Computed values

compound	symmetry	functional	remark	highest Γ-point phonon frequency [cm-1]
Sr2HfPbO6	R3	DFT (PBEsol)	without LO-TO splitting	722
In5P3As2	C2	GFN1-xTB (tight binding)	without LO-TO splitting	342